one In atom on suspended graphene with a hexa-vacancy comprising one hexagonal ring, where it lands, in a periodic sheet of 66 atoms / r²SCAN+rVV10 / work function (on the atom's side) 4.35 eV
single Pt atom on S-deficient freestanding monolayer 1T-SnS$_{2}$, one S atom removed from the top surface / RPBE on r²SCAN+rVV10 geometries (remark: the same calculation in r2SCAN+rVV10 missed its lab check) / binding energy (at its deepest site, against the free atom, positive if bound) 5.22 eV / energy relative to the free atom (at the transition state for passing through) -2.99 eV / energy relative to an adatom on the pristine sheet (at its deepest site) -1.30 eV / energy relative to an adatom on the pristine sheet (at the transition state for passing through) 0.93 eV
interstitial hydrogen in amorphous indium tin zinc oxide (In:Sn:Zn = 3:1:2), 145-atom sample no. 4 / HSE06 (relaxed in HSE06) (remark: a learned potential made the glass; the activation energy is too high, to judge by measurements) / long-range migration barrier from the deepest site (charge +1) 1.14 eV
gas-phase dissociative ionization e⁻ + Si(CH2Ph)Cl3 → Si(CH2Ph)Cl2 + Cl⁺ + 2 e⁻ / ωB97M-V//ωB97X-D3(BJ) (remark: not checked against measurements) / thermochemical threshold energy at 0 K 17.85 eV